Calculated properties

Al2BeSe4 (I-42m, No. 121) (bands: r2scan, direction: fastest, kelvin: 300, field: 100, length: 50) was studied in Monte Carlo on r2SCAN's valleys, where its maximum drift velocity of electrons equals 1.30 10⁷ cm/s, its field at which electrons reach 90% of their maximum velocity equals 98 kV/cm, its fall of the electrons' velocity between the field of its maximum and twice that field equals 13 %, its drift velocity of electrons at 100 kV/cm equals 1.18 10⁷ cm/s, its mean energy of electrons at 100 kV/cm equals 0.097 eV and its mean velocity of electrons over their first 50 nm at 100 kV/cm equals 1.16 10⁷ cm/s.